{"formula": "CGaZr3", "sg": "Cmcm, no. 63", "xc": "r2SCAN meta-GGA", "bulk modulus [GPa]": 140}
{"formula": "GeLiPt", "sg": "Pnma, no. 62", "xc": "r²SCAN+rVV10", "energy of formation [eV/atom]": -0.64}
{"formula": "AsInSeZn", "sg": "R3m, no. 160", "xc": "Boltzmann equation in r²SCAN", "share of the lattice thermal conductivity that is tunnelling between modes at 300 K by the Boltzmann equation in r2SCAN [%]": 0.95, "ratio of the best direction's lattice thermal conductivity to the worst's at 300 K by the Boltzmann equation in r2SCAN": 1.02, "lattice thermal conductivity in its worst direction at 300 K by the Boltzmann equation in r2SCAN [W/(m K)]": 8.97, "mean width of the phonons, as a share of their frequency, at 300 K by the Boltzmann equation in r2SCAN [%]": 1.65, "mean lattice thermal conductivity at 300 K by the Boltzmann equation in r2SCAN [W/(m K)]": 9.04}
{"formula": "AlCuSe4Si", "sg": "I-4, no. 82", "case": "temperature: 300", "xc": "r2SCAN meta-GGA", "lattice thermal conductivity in its best direction at 300 K by the Boltzmann equation in r2SCAN [W/(m K)]": 7.21, "mean lattice thermal conductivity with one isotope of each element at 300 K by the Boltzmann equation in r2SCAN [W/(m K)]": 6.14, "share of the heat-carrying phonons' scattering that is by four-phonon collisions at 300 K by the Boltzmann equation in r2SCAN [%]": 8.9, "free path beyond which half of the heat is carried at 300 K by the Boltzmann equation in r2SCAN [nm]": 123.9, "lattice thermal conductivity along a at 300 K by the Boltzmann equation in r2SCAN [W/(m K)]": 5.46, "lattice thermal conductivity along b at 300 K by the Boltzmann equation in r2SCAN [W/(m K)]": 5.46}